Calculated properties

Formula & Symmetry & System & Theory & Remark & Result \\
\hline
ZnLaPS & R$\bar{3}$m & (11$\bar{2}$0) facet, 6.5 Å slab & DFT-HSE06 & - & electron affinity χ 2.66 eV \\
SnZrSe$_{4}$ & Imm2 & - & r2SCAN+rVV10 & - & cell length a 3.801 Å; length of lattice vector b 5.611 Å; c 14.91 Å; density ρ 5.492 g/cc; average nearest-neighbor distance ⟨d$_{NN}$⟩ 2.592 Å; average spacing between adjacent layers 7.453 Å \\
AlB2-type tantalum diboride & - & tantalum-site antimony, with 4.17% antimony & DFT-r2SCAN & - & cell length a 3.092 Å; c 3.345 Å; mean dopant-site bond length (CN = 12) 2.492 Å; per-atom volume change ΔV/V$_{0}$ 1.320 % \\
Pt3Cu2 & P4/m & (110) surface, 8.6 Å film & rev-vdW-DF2 & doubtful: it includes the strain energy of another functional's geometry & surface energy γ 2.23 J/m^2 \\
NaIn2GaF6 & Fm-3m & Al substituting for Ga, 1 in 4 & DFT-r2SCAN & - & calculated widest band gap in the vicinity of the Fermi level 3.444 eV; calculated gap between the highest occupied and lowest unoccupied levels 3.444 eV \\
TiAu4 & I4/m & Al substituting for Au, 25% Al & DFT-r2SCAN & doubtful: the average over energy may be far from the value at the Fermi level itself, and can even change the other way & density of states within about 0.4 eV of the Fermi energy 0.543 states/eV per atom \\
Y$_{3}$LaO$_{6}$ & R3 & neutral yttrium vacancy (site 3 of 3), calculated in a cell of 70 atoms & TASK & - & total spin moment m$_{s}$ of the cell 3.001 Bohr magnetons; maximum local spin moment 0.572 Bohr magnetons \\
GaInAuCa & C2/m & - & r2SCAN+D4 & - & density of states within about 0.2 eV of the Fermi energy 0.293 states/eV per atom \\